Computed values

DFT (r2SCAN) gives Be2 Ga2 Lu1 Sc1 in P-6m2 a calculated bandgap energy of 0.00 eV.
hybrid DFT (HSE06) predicts that double perovskite La₂MgPtO₆ has a calculated bandgap energy of 3.96 eV.
r²SCAN+rVV10 predicts that Br2 I3 Na4 Tl1 in C2/m has a calculated bandgap energy of 3.35 eV.
HSE06+D3 gives Hg2P2Se6 in C2/c a calculated bandgap energy of 1.91 eV.
r²SCAN+rVV10 predicts that Rb3Au3P2 in R-3m has a calculated bandgap energy of 1.47 eV.
r²SCAN+rVV10 gives As4 F1 K1 O6 in C2/m a calculated bandgap energy of 3.52 eV.
hybrid DFT (HSE06) predicts that LiCu3BrCl3 in R3m has a calculated bandgap energy of 3.01 eV.
DFT (r2SCAN) gives Na4CuMn5O10 in P-1 a calculated bandgap energy of 0.87 eV.
DFT-PBEsol predicts that H7 La1 Na1 Re1 in P-42₁m has a calculated bandgap energy of 1.82 eV.
r²SCAN+rVV10 gives LaScMoO6 in P21212 a calculated bandgap energy of 2.89 eV.
r²SCAN+rVV10 gives Cs3Tl2Cl5 in P-1 a calculated bandgap energy of 4.50 eV.
hybrid DFT (HSE06) predicts that zincblende magnesium selenide has a calculated bandgap energy of 3.62 eV. Measurements on MgSe (F-43m) find a band gap of 4.0 eV (zincblende).
DD-r²SCANH with spin-orbit coupling predicts that chalcopyrite silver aluminium diselenide in I-42d has a calculated bandgap energy of 2.77 eV. Measurements on it find a band gap of 2.55 eV (chalcopyrite).
hybrid DFT (HSE06) gives Cu1 Lu2 S4 Tl1 in Cmcm a calculated bandgap energy of 1.70 eV.
DD-r²SCANH with spin-orbit coupling predicts that vacancy-ordered double perovskite cesium hexabromohafnate has a calculated bandgap energy of 5.80 eV.
r²SCANh gives karrooite (magnesium dititanate) in Cmcm a calculated bandgap energy of 4.20 eV. Experimentally, it has a band gap of 3.4 eV (pseudobrookite).
hybrid DFT (HSE06) gives Au3 Cs1 P2 Rb2 in R-3m a calculated bandgap energy of 1.81 eV.
DFT (r2SCAN) gives Se11 Y6 in C222 a calculated bandgap energy of 0.00 eV.
DFT (r2SCAN) predicts that H2 P1 Tl1 in Cmcm (no spin) has a calculated bandgap energy of 0.11 eV.
DFT (r2SCAN) predicts that B3 Nb1 in R-3m has a calculated bandgap energy of 0.00 eV.
hybrid DFT (HSE06) predicts that Ir1 Li1 P2 in P6₃/mmc has a calculated bandgap energy of 0.35 eV.
DD-r²SCANH with spin-orbit coupling gives lutetium oxide chloride (LuOCl) in Pmmn a calculated bandgap energy of 8.35 eV.
DD-r²SCANH with spin-orbit coupling gives Ca1 F6 Ge1 in Pna2₁ a calculated bandgap energy of 13.07 eV.
DFT-PBE gives SiOI2 in P21 a calculated bandgap energy of 3.44 eV.